Computed values

[r2SCAN+rVV10] methylated amorphous SiO2 with 2.8 Si-CH3/nm² and 1.4 OH/nm² (model of SiOCH), reaction O-H* + SiMe3(NMe2) → O-SiMe3* + HNMe2 (SiMe3(NMe2) = (dimethylamino)trimethylsilane), 1.45 nm² supercell (remark: one patch of a glass that a learned potential made; the slab may have a lower form): H-N distance at the transition state (a bond that the reaction forms) = 1.05 Å, Si-O distance at the transition state (a bond that the reaction forms) = 2.31 Å, O-H distance at the transition state (a bond that the reaction breaks) = 1.65 Å, Si-N distance at the transition state (a bond that the reaction breaks) = 1.90 Å, lower bound on the transition state's imaginary frequency = 86 cm-1, zero-point correction to the transition-state energy (relative to the separated reactants) = 0.12 eV